Calculated properties

With MS-PBEl, we obtain for BaScPd2Sb2 (P-3m1) a volume of 25 Å³/atom.
Calculations on hexagonal ordered Ta0.5Nb0.5Ir3 (P-6m2, #187) (under biaxial strain of +3% in the (0001) plane) with SevenNet-0 (machine-learned potential) yield a volume of 15 Å³/atom.